Computed values

amorphous 2:2:1 indium-gallium-zinc oxide, O atom (bonded to 1 Ga and 3 Zn at 1.84 to 2.03 Å), pristine structure from quench run 4 by r2SCAN with semicore states (remark: such values missed their lab check; a learned potential made the glass) → C_Q(¹⁷O) -2.33 MHz
amorphous 4:2:3 indium-gallium-zinc oxide, O atom (bonded to 2 In and 2 Zn; 3.64 Å from the defect) at interstitial H (charge -1; as a hydroxyl; nearest metals Ga at 2.4 Å, Zn at 2.6 Å, Zn at 2.8 Å, In at 2.9 Å and Ga at 3.0 Å) by LAK on r2SCAN geometries (remark: such values missed their lab check; a learned potential made the glass; metals trap two of the electrons, and in HSE06 such forms are almost never as stable as charge +1) → C_Q(¹⁷O) 2.77 MHz
amorphous In-Ga-Zn oxide (In:Ga:Zn = 2:1:2), O atom (bonded to 2 Ga and 1 Zn; 2.61 Å from the defect) at an O vacancy holding one H (charge +1; as H on metal; the missing O was bonded to 3 In and 1 Ga; nearest metals Ga at 1.9 Å, In at 2.2 Å, In at 2.4 Å, In at 2.5 Å and Ga at 3.4 Å) by HSE06 on r2SCAN geometries (remark: such values missed their lab check; a learned potential made the glass) → C_Q(¹⁷O) 4.36 MHz
amorphous In-Ga oxide (In:Ga = 1:5), O atom (bonded to 3 Ga at 1.84 to 1.98 Å) (the 4th highest in coupling of 4 such), defect-free, quenched sample 1 by HSE06 on r2SCAN geometries (remark: such values missed their lab check; a learned potential made the glass) → C_Q(¹⁷O) 5.51 MHz
amorphous 1:1:4 indium-gallium-zinc oxide, O atom (bonded to 1 Ga and 3 Zn; 2.96 Å from the defect) at an O vacancy (charge 0; the missing O was bonded to 1 In, 1 Ga and 1 Zn; nearest metals In at 1.9 Å, Zn at 2.0 Å, Ga at 2.0 Å, Zn at 3.2 Å and Zn at 3.3 Å) by LAK on r2SCAN geometries (remark: such values missed their lab check; a learned potential made the glass; it may ionize in a larger cell) → C_Q(¹⁷O) 1.69 MHz
amorphous InGaZnO4, O atom (bonded to 2 In, 1 Ga and 1 Zn; to 2 In and 1 Ga without the defect; 3.04 Å from the defect) at interstitial H (charge -1; as a hydroxyl; nearest metals Ga at 2.5 Å, Ga at 2.5 Å, Zn at 2.6 Å, Zn at 3.0 Å and In at 3.3 Å) by LAK on r2SCAN geometries (remark: such values missed their lab check; a learned potential made the glass; it may ionize in a larger cell; metals trap two of the electrons, and in HSE06 such forms are almost never as stable as charge +1; includes a lasting rearrangement of the glass) → C_Q(¹⁷O) -3.79 MHz
amorphous 4:1:1 indium-gallium-zinc oxide, O atom (bonded to 1 In, 1 Ga and 2 Zn; 3.08 Å from the defect) at an O vacancy holding one H (charge -1; as H on metal; the missing O was bonded to 4 In; nearest metals Ga at 1.7 Å, In at 1.7 Å, In at 1.8 Å, In at 3.2 Å and Zn at 3.6 Å) by r2SCAN (remark: such values missed their lab check; a learned potential made the glass; it may ionize in a larger cell; metals trap two of the electrons, and in HSE06 such forms are almost never as stable as charge +1) → C_Q(¹⁷O) 2.89 MHz, η (EFG) 0.62
am-Ga₂O₃, O atom (bonded to 3 Ga; 3.57 Å from the defect) at interstitial H (charge -1; as H on metal; nearest metals Ga at 1.5 Å, Ga at 1.9 Å, Ga at 2.9 Å, Ga at 3.2 Å and Ga at 3.3 Å) by r2SCAN (remark: such values missed their lab check; a learned potential made the glass; usually not the lowest form at this charge) → C_Q(¹⁷O) 4.94 MHz, η (EFG) 0.65
amorphous 3:1:2 indium-gallium-zinc oxide, O atom (bonded to 2 In and 1 Ga; 3.11 Å from the defect) at interstitial H (charge -1; as a hydroxyl; nearest metals In at 2.3 Å, In at 2.4 Å, In at 2.4 Å, In at 2.8 Å and In at 2.9 Å) by HSE06 on r2SCAN geometries (remark: such values missed their lab check; a learned potential made the glass; it may ionize in a larger cell; metals trap two of the electrons, and in HSE06 such forms are almost never as stable as charge +1) → C_Q(¹⁷O) 5.69 MHz
amorphous In-Zn oxide (In:Zn = 5:1), O atom (bonded to 4 In; 3.89 Å from the defect) at interstitial H (charge -1; as a hydroxyl; nearest metals In at 2.7 Å, In at 2.8 Å, In at 2.8 Å, In at 2.8 Å and In at 2.9 Å) by r2SCAN (remark: such values missed their lab check; a learned potential made the glass; metals trap two of the electrons, and in HSE06 such forms are almost never as stable as charge +1; includes a lasting rearrangement of the glass; the sign means little, as η is near 1) → C_Q(¹⁷O) 1.78 MHz, η (EFG) 0.99
amorphous 1:2:1 indium-gallium-zinc oxide, O atom (bonded to 2 In and 2 Zn; 3.79 Å from the defect) at interstitial H (charge -1; as a hydroxyl; nearest metals In at 2.5 Å, In at 2.6 Å, In at 2.6 Å, Ga at 2.9 Å and In at 3.0 Å) by HSE06 on r2SCAN geometries (remark: such values missed their lab check; a learned potential made the glass; it may ionize in a larger cell; metals trap two of the electrons, and in HSE06 such forms are almost never as stable as charge +1; includes a lasting rearrangement of the glass) → C_Q(¹⁷O) -2.40 MHz
indium zinc oxide (amorphous, 1 In per 3 Zn), O atom (bonded to 2 In and 2 Zn; 2.95 Å from the defect) at interstitial H (charge -1; as a hydroxyl; nearest metals Zn at 2.2 Å, In at 2.4 Å, Zn at 2.5 Å, In at 2.6 Å and Zn at 2.6 Å) by HSE06 on r2SCAN geometries (remark: such values missed their lab check; a learned potential made the glass; it may ionize in a larger cell; metals trap two of the electrons, and in HSE06 such forms are almost never as stable as charge +1; includes a lasting rearrangement of the glass) → C_Q(¹⁷O) 1.78 MHz
gallium zinc oxide (amorphous, 2 Ga per 1 Zn), O atom (bonded to 2 Ga and 1 Zn at 1.85 to 2.05 Å), pristine structure from quench run 2 by LAK on r2SCAN geometries (remark: such values missed their lab check; a learned potential made the glass) → C_Q(¹⁷O) 4.71 MHz
amorphous 1:1:2 indium-gallium-zinc oxide, O atom (bonded to 1 In and 2 Ga; 2.79 Å from the defect) at an O vacancy (charge 0; the missing O was bonded to 1 In, 1 Ga and 2 Zn; nearest metals Ga at 1.7 Å, Zn at 1.7 Å, In at 1.8 Å, Zn at 2.3 Å and In at 3.4 Å) by HSE06 on r2SCAN geometries (remark: such values missed their lab check; a learned potential made the glass; the sign means little, as η is near 1) → C_Q(¹⁷O) -4.96 MHz
amorphous 2:1:1 indium-gallium-zinc oxide, O atom (bonded to 2 Ga; to 1 In and 2 Ga without the defect; 3.49 Å from the defect) at an O vacancy (charge +2; the missing O was bonded to 1 In and 2 Ga; nearest metals In at 2.1 Å, Ga at 2.6 Å, Ga at 2.7 Å, Zn at 3.2 Å and In at 3.3 Å) by HSE06 on r2SCAN geometries (remark: such values missed their lab check; a learned potential made the glass) → C_Q(¹⁷O) 5.15 MHz
indium zinc oxide (amorphous, 2 In per 1 Zn), O atom (bonded to 2 In and 1 Zn; to 2 In and 2 Zn without the defect; 2.41 Å from the defect) at an O vacancy (charge +2; the missing O was bonded to 3 In and 1 Zn; nearest metals In at 2.1 Å, In at 2.2 Å, Zn at 2.3 Å, In at 2.7 Å and Zn at 3.2 Å) by LAK on r2SCAN geometries (remark: such values missed their lab check; a learned potential made the glass; includes a lasting rearrangement of the glass) → C_Q(¹⁷O) 5.89 MHz
amorphous 5:1:3 indium-gallium-zinc oxide, O atom (bonded to 4 In; 3.02 Å from the defect) at an O vacancy (charge +2; the missing O was bonded to 2 In and 1 Zn; nearest metals Zn at 2.2 Å, In at 2.3 Å, In at 2.7 Å, Zn at 3.2 Å and In at 3.3 Å) by HSE06 on r2SCAN geometries (remark: such values missed their lab check; a learned potential made the glass) → C_Q(¹⁷O) -3.33 MHz
indium gallium oxide (amorphous, 1 In per 2 Ga), O atom (bonded to 1 In and 2 Ga; 2.98 Å from the defect) at an O vacancy holding one H (charge +1; as H on metal; the missing O was bonded to 1 In and 2 Ga; nearest metals Ga at 1.9 Å, Ga at 2.0 Å, In at 2.3 Å, In at 3.3 Å and Ga at 3.5 Å) by r2SCAN (remark: such values missed their lab check; a learned potential made the glass) → C_Q(¹⁷O) 4.39 MHz, η (EFG) 0.76
amorphous 3:2:1 indium-gallium-zinc oxide, O atom (bonded to 4 In at 2.13 to 2.29 Å), pristine structure from quench run 2 by HSE06 on r2SCAN geometries (remark: such values missed their lab check; a learned potential made the glass) → C_Q(¹⁷O) 3.02 MHz
indium zinc oxide (amorphous, 1 In per 5 Zn), O atom (bonded to 2 In and 2 Zn at 1.92 to 2.20 Å), pristine structure from quench run 1 by r2SCAN (remark: such values missed their lab check; a learned potential made the glass) → C_Q(¹⁷O) -2.84 MHz, η (EFG) 0.88
amorphous In2O3, O atom (bonded to 4 In; 3.69 Å from the defect) at interstitial H (charge +1; as a hydroxyl; nearest metals In at 2.6 Å, In at 2.6 Å, In at 2.6 Å, In at 3.1 Å and In at 3.5 Å) by HSE06 on r2SCAN geometries (remark: such values missed their lab check; a learned potential made the glass) → C_Q(¹⁷O) -2.95 MHz
amorphous 10:1:1 indium-gallium-zinc oxide, O atom (bonded to 4 In; 2.88 Å from the defect) at an O vacancy holding one H (charge -1; as H on metal; the missing O was bonded to 4 In; nearest metals In at 2.2 Å, In at 2.2 Å, In at 2.2 Å, In at 2.3 Å and In at 3.6 Å) by HSE06 on r2SCAN geometries (remark: such values missed their lab check; a learned potential made the glass; it may ionize in a larger cell; metals trap two of the electrons, and in HSE06 such forms are almost never as stable as charge +1) → C_Q(¹⁷O) -0.69 MHz
amorphous 3:1:1 indium-gallium-zinc oxide, O atom (bonded to 3 In; 3.78 Å from the defect) at an O vacancy holding one H (charge -1; as H on metal; the missing O was bonded to 3 In; nearest metals In at 1.8 Å, In at 2.0 Å, In at 2.5 Å, Zn at 2.6 Å and In at 3.6 Å) by r2SCAN (remark: such values missed their lab check; a learned potential made the glass; metals trap two of the electrons, and in HSE06 such forms are almost never as stable as charge +1) → C_Q(¹⁷O) 4.50 MHz, η (EFG) 0.67
amorphous 1:4:1 indium-gallium-zinc oxide, O atom (bonded to 3 Ga; 2.63 Å from the defect) at interstitial H (charge -1; as H on metal; nearest metals Ga at 1.6 Å, Ga at 2.2 Å, Ga at 3.2 Å, Ga at 3.3 Å and In at 3.4 Å) by HSE06 on r2SCAN geometries (remark: such values missed their lab check; a learned potential made the glass; usually not the lowest form at this charge; includes a lasting rearrangement of the glass) → C_Q(¹⁷O) 4.88 MHz